First-principles data

[transition-state theory on rev-vdW-DF2//r²SCAN+rVV10] amorphous SiO2 with 4.1×10¹⁴ OH/cm², tetrakis(ethylmethylamido)hafnium adsorbed on a full inhibitor layer of acetic acid (bound by AcOH + OH* → C2H3O2* + H2O; 3.4 per nm²), less one molecule per cell,, supercell area 1.45 nm², p_gas = 10 Pa (remark: not checked against measurements; one patch of a glass that a learned potential made; the slab has a lower form; with estimated vibrations): log10 of the equilibrium fractional coverage by the intact molecule, ignoring reactions (250 °C) = -14.1